HSE06+D3 run on monoclinic Hf4SSe6Te (space group Cm), two-dimensional (2D) nanosheet, 1L nanosheet finished: E_vac − E_CBM = 4.8 eV
HSE06 run on tetragonal Ti4MoC4 (space group I4/m) finished: DOS within ~0.2 eV of EF = 0.343 states/eV per atom
HSE06 run on tetragonal HgSe (space group P4_2/mnm), Cu-for-Hg substitution, 1/16 substitution (remark: doubtful: it includes the strain energy of another functional's geometry) finished: ΔE_sub = 0.8 eV
SG4 run on triclinic Ge7S3SeTe3 (space group P1) finished: calculated HOMO-LUMO gap = 0.060 eV